Q: What does PBE+D3(BJ) give for ordered HfS$_{1.75}$Se$_{0.25}$ (P3m1, trigonal) (-2.25% biaxial strain in (0001), no Poisson relaxation)?
A: The average nearest-neighbor distance is 2.529 Å, the shortest S–neighbor distance in the first coordination shell is 2.517 Å and the first-shell S bond distance (max.) is 2.531 Å.

Q: What does LDA give for Ba1 H1 I1 (P4/nmm, tetragonal) (under +1.12% shear between [100] and [001])?
A: The average nearest-neighbor distance is 2.893 Å, the shortest H–neighbor distance in the first coordination shell is 2.640 Å and the first-shell H bond distance (max.) is 2.650 Å.

Task: estimate the r²SCAN result for C3 Nb2 Ta3 Ti1 (Cm, monoclinic) (+2% biaxial strain in (001), no Poisson relaxation).
Answer: average nearest-neighbor distance 2.176 Å, shortest Ta–neighbor distance in the first coordination shell 2.163 Å and first-shell Ta bond distance (max.) 2.232 Å

Task: estimate the PBEsol result for Al1 Bi1 O6 Sr2 (Fm$\bar{3}$m, cubic) (keeping the Sr$_{2}$FeBiO$_{6}$ lattice).
Answer: average nearest-neighbor distance 2.148 Å and mean bond length between the Al site and its 6 nearest neighbours 1.947 Å

Q: What does PBEsol give for Cu1 Fe6 Pt1 (P4/mmm, tetragonal) (keeping the Fe$_{6}$PtAu lattice)?
A: The average nearest-neighbor distance is 2.574 Å and the mean bond length between the Cu site and its 12 nearest neighbours is 2.578 Å.

Q: What does r²SCAN give for Co4 Nb1 W1 (P$\bar{6}$m2, hexagonal) (under +1.2% shear between [0001] and [1$\bar{1}$00])?
A: The average nearest-neighbor distance is 2.451 Å, the shortest W–neighbor distance in the first coordination shell is 2.680 Å and the first-shell W bond distance (max.) is 2.899 Å.

Task: estimate the PBEsol result for Fe1 Mn1 Ni1 (P3m1, trigonal) (under +1.8% shear between [0001] and [1$\bar{1}$00]).
Answer: average nearest-neighbor distance 2.371 Å, shortest Fe–neighbor distance in the first coordination shell 2.340 Å and first-shell Fe bond distance (max.) 2.509 Å

Q: What does PBE give for Al3 Bi1 O9 Sc2 (Cmmm, orthorhombic) (keeping the Sc$_{2}$YAl$_{3}$O$_{9}$ lattice)?
A: The average nearest-neighbor distance is 1.927 Å and the mean bond length between the Bi site and its 20 nearest neighbours is 2.869 Å.

Task: estimate the PBEsol result for Ga1 In1 O6 Zn3 (R3m, rhombohedral) (+3.6% [1$\bar{1}$00] uniaxial strain, lateral dimensions fixed).
Answer: average nearest-neighbor distance 1.988 Å, shortest Zn–neighbor distance in the first coordination shell 1.968 Å and first-shell Zn bond distance (max.) 2.028 Å

Q: What does PBEsol give for IrCoSi2 (P21) (+1% biaxial strain in the (001) plane, other dimensions held)?
A: The average nearest-neighbor distance is 2.366 Å, the shortest Co–neighbor distance in the first coordination shell is 2.330 Å and the first-shell Co bond distance (max.) is 2.898 Å.

Task: estimate the PBE result for Co1 Fe2 Rh1 (Cmcm, orthorhombic) (+3% biaxial strain in (001), no Poisson relaxation).
Answer: average nearest-neighbor distance 2.532 Å, shortest Rh–neighbor distance in the first coordination shell 2.593 Å and first-shell Rh bond distance (max.) 3.020 Å

Q: What does PBE+D3(BJ) give for Se (P3$_{1}$21, trigonal) (+3% biaxial strain in (0001), no Poisson relaxation)?
A: The average nearest-neighbor distance is 2.430 Å, the shortest Se–neighbor distance in the first coordination shell is 2.430 Å and the first-shell Se bond distance (max.) is 2.430 Å.

Task: estimate the PBEsol result for Cr1 N2 Zr1 (P$\bar{3}$m1, trigonal) (keeping the ZrMoN$_{2}$ lattice).
Answer: average nearest-neighbor distance 2.173 Å and mean bond length between the Cr site and its 6 nearest neighbours 2.108 Å

Task: estimate the PBE result for As1 S9 Sb2 Tl9 (P3m1, trigonal) (+3% biaxial strain in (11$\bar{2}$0), no Poisson relaxation).
Answer: average nearest-neighbor distance 2.679 Å, shortest As–neighbor distance in the first coordination shell 2.288 Å and first-shell As bond distance (max.) 2.293 Å

Q: What does PBEsol give for ordered Ge$_{0.5}$Si$_{0.5}$O$_{2}$ (Cmmm, orthorhombic) (+2.4% biaxial strain in (001), no Poisson relaxation)?
A: The average nearest-neighbor distance is 1.834 Å, the shortest Si–neighbor distance in the first coordination shell is 1.806 Å and the first-shell Si bond distance (max.) is 1.857 Å.

Task: estimate the PBEsol result for ordered In$_{0.2}$Ga$_{0.4}$Al$_{0.4}$As (I$\bar{4}$m2, tetragonal) (+3% biaxial strain in (001), no Poisson relaxation).
Answer: average nearest-neighbor distance 2.528 Å, shortest Ga–neighbor distance in the first coordination shell 2.513 Å and first-shell Ga bond distance (max.) 2.523 Å